- ThCr2Si2-type SrCo2Si2: PBEsol+DMFT maximum long-time d-shell magnetic moment in the paramagnetic phase 0.105 Bohr magnetons, max. d-shell μ_inst 1.353 Bohr magnetons, mass enhancement m*/m 1.206
- InAu2AsSe4 (space group P1, No. 1): DFT-r2SCAN minimum optical phonon frequency ω_min at the Γ point (imaginary modes negative) 28.15 cm-1, orientationally averaged electronic relative permittivity ε_r,∞ 8.004, long-wavelength refractive index n_∞ averaged over polarisation directions 2.829